Calculated properties

- Sr3Sc2O6 (space group I4/mmm): HSE06 theoretical energy gap 4.05 eV
- Na3YO3 (space group Pm-3m): GGA-PBEsol formation energy -2.17 eV per atom
- YMo2Si2C (space group P4/mmm): SevenNet-l3i5 (machine-learned potential) mean atomic volume 15.6 Å3/atom
- CoPtNiAl3 (space group P4mm): LDA density of states within about 0.2 eV of the Fermi energy 0.475 states/eV per atom
- HfZr2VN4 (space group P2/m): GGA-PBEsol net magnetization 0.13 μB/atom
- CaPd2Sb (space group R-3m), on the lattice of SrPd2Sb: BEEF-vdW theoretical energy gap 0.00 eV
- RuAl4 (space group P-6m2): r²SCAN crystallographic density Dx 4.558 g/cc, mean nearest-neighbour distance 2.672 Å, unit-cell edge length a 2.865 Å, c-axis lattice parameter 21.42 Å, avg. NN distance at the Ru site (12 neighbors) 2.699 Å
- MgAs2O6 (space group P-31m): LDA theoretical smallest direct gap 3.594 eV